Computed values

## L21-TiNi2Al, neutral vacancy on the nickel sublattice (V_Ni), simulation box of 32 atoms
GGA-PBE results
density of states within about 0.4 eV of the Fermi level: 0.798 states/eV per atom

## tetragonal NiCu5 in P4/mmm, No. 123, (110) slab, 5.3-Å-thick slab
GGA-PBEsol results
mean distance to the nearest neighbour: 2.461 Å
distance between the film's outermost nuclei: 3.506 Å
shortest distance between two atoms: 2.423 Å